an α-In2Se3-type monolayer of Ga2Te3, relaxed from a polar start, fourfold metal below and sixfold above by DFT-LDA (remark: not checked against measurements; rough, as the gap is nearly or fully closed; the polar form is unstable; another form is lower than the polar one) -> distance between the top and bottom atomic planes 6.84 Å, central-anion displacement above the metal mid-height 0.426 Å, 2D electric polarization along the upward surface normal -7.2 pC/m, vacuum-to-vacuum electrostatic potential step (top minus bottom) -0.813 V